DFT results

## Be2Au (I4/mmm)
GGA-PBEsol results
volume: 11.1 A^3/atom

## Cu2BaO4 (Fmmm), temperature: 300
HSE results
lattice thermal conductivity along the c axis at room temperature (BTE, HSE06): 4.61 W/m·K

## Ti4K2O9 (C2/c), temperature: 300
r2SCAN+U results
phonon thermal conductivity in the c direction at room temperature from the BTE with r2SCAN+U force constants: 1.80 W/m·K

## ordered In0.4Al0.6Sb (Cmc2_1)
DD-r2SCANH with spin-orbit coupling results
calculated energy band gap: 1.19 eV

## MgKPO4 (Pna2_1)
r²SCAN results
r2SCAN-calculated ε_inf: 2.27

## InZnNS (P3m1)
r2SCAN+rVV10 results
bulk elastic modulus: 107 GPa

## monoclinic InGaO3 (C2/m)
full matrix elements in PBEsol, on HSE06's bands results
μn computed using full matrix elements: 280 cm² V⁻¹ s⁻¹

## ordered Mg0.25Zn0.75S (P-43m)
r²SCAN results
shear modulus of elasticity: 30 GPa
E: 80 GPa